DFT results

vdW-DF-cx predicts that Ca(OH)Cl in No. 186 has a density of 2.46 g/cm³ and an energy above competing phases of -59 meV/atom.
DFT-PBEsol predicts that β-BaZrF6 has a density of 4.80 g/cm³.
DFT (r2SCAN) gives Eu2Rh3Au in No. 166 a density of 11.80 g/cm³, an energy above competing phases of 18 meV/atom, a cohesive energy of 4.58 eV/atom and a states at Fermi level of 1.37 per eV per atom.
DFT (r2SCAN) predicts that BiThGeTaO8 in I-4 has a density of 8.72 g/cm³, an energy above competing phases of 39 meV/atom and a cohesive energy of 6.25 eV/atom.